DFT results

crystal; space group; system; theory; remark; result
AuAgIn4; P4/mmm; neutral Au vacancy, 24-atom cell, from the pure elements; vdW-DF3-opt2; doubtful: it includes the strain energy of another functional's geometry; E_form 1.0 eV
ZrSnS₂Te₂; P3m1; Bi replacing Sn (BiSn) (next to 6 S), substitution level 1/8; r²SCAN+rVV10; -; electronic density of states near the Fermi level (within about 0.4 eV) 0.292 states/eV per atom
BaSrIn; F4̄3m; -; r²SCAN+SOC; doubtful: it includes the strain energy of another functional's geometry; ΔHf -0.3 eV per atom
PdNiGe; P4/nmm; In substituting for Pd, 25% In; r²SCAN; -; electronic density of states near the Fermi level (within about 0.4 eV) 0.464 states/eV per atom
Cr₄FeIr₄; Imm2; -; MACE-MPA-0 (machine-learned potential); -; bulk modulus B0 203 GPa
Sc2Pd2Sn; P4/mbm; Ga substituting for Sn, 1 in 6; r²SCAN; -; "unit cell dimension a 7.465 Å; c 3.375 Å; ⟨d⟩ from the doped site to its 14 NNs 3.133 Å; volume change per atom -0.905 %"
SnGeSi4N8; I-4; neutral Si interstitial, 56-atom cell, from the pure elements; GGA-PBEsol; doubtful: the cell isn't fully relaxed; E_form 4.9 eV
HfNbSn; I4/mmm; (001) surface, 7.6 Å film; GGA-PBEsol; -; electronic density of states near the Fermi level (within about 0.2 eV) 0.611 states/eV per atom
Mo₂Zn (101̄0) surface; P3̄m1; film 15.3 angstroms in thickness; DFT-LDA; -; electronic density of states near the Fermi level (within about 0.2 eV) 0.725 states/eV per atom
Ni₂AuCu (110) surface; P4mm; film 5.7 angstroms in thickness; HSE; -; magnetic moment per atom 0.5 Bohr magnetons per atom
NpS₂; P4/nmm; P replacing S (PS) (8-fold site), substitution level 1/16; SevenNet-l3i5 (machine-learned potential); -; ΔE_sub -0.3 eV
cubic Laves phase ScIr₂; -; Nb replacing Sc (NbSc), substitution level 1/8; r²SCAN; doubtful: the average over energy may be far from the value at the Fermi level itself, and can even change the other way; electronic density of states near the Fermi level (within about 0.4 eV) 0.788 states/eV per atom
Ba4Ta2O9; P63/m; Re substituting for Ta, 1 in 4; r²SCAN; -; net magnetic moment of the simulation cell (spin only) 2 μ_B
TaSi₃C₄; Amm2; neutral Si vacancy (VSi) (site 1 of 2), 32-atom cell, μi = μi(pure element); r²SCAN; -; E_form 2.4 eV
Sr₃IrC₃P₂N; Pm; -; r²SCAN; -; "unit cell dimension a 9.243 Å; lattice parameter b 5.655 Å; c 9.314 Å; theoretical density 4.341 g/cm³; mean nearest-neighbour distance 1.928 Å; conventional unit-cell parameter β 117.0 degrees"
Cs₂NiCl₅; I4mm; -; HSE; -; V/N 35 Å^3/atom
B2CS; I-42d; (110) surface, 8.8 Å film; HSE; -; surface energy per unit area 1.8 J/m^2
LiAuH₂; R3̄m; -; GGA-PBEsol; -; ΔHf -0.3 eV per atom
Sc₃C; R3̄m; neutral C vacancy (VC), supercell size: 36 atoms; DFT-LDA; -; electronic density of states near the Fermi level (within about 0.4 eV) 1.288 states/eV per atom
ordered PtS₀.₇₅Se₁.₂₅; -; neutral Se vacancy (VSe) (site 3 of 5) in a sheet, supercell size: 36 atoms; HSE; -; "calculated largest Eg near the Fermi energy 0.879 eV; calculated occupied-unoccupied gap 0.879 eV"
ScBr₂I; C2/m; Zr replacing Sc (ZrSc), substitution level 1/8; rVV10; -; "net magnetic moment of the simulation cell (spin only) 1 μ_B; maximum site-projected spin moment 0.453 μ_B"
TiSiC2; P-4m2; neutral Ti-on-Si antisite, 32-atom cell, from the pure elements; MACE-MPA-0 (machine-learned potential); -; E_form 0.6 eV
Sc₅CN₄ (100) surface; I4/m; film 10.7 angstroms in thickness; optB88-vdW; -; workfunction 4.0 eV
Y₂IrRh; Fm3̄m; Au replacing Ir (AuIr), substitution level 1/8; DFT-LDA; doubtful: it includes the strain energy of another functional's geometry; ΔE_sub 0.0 eV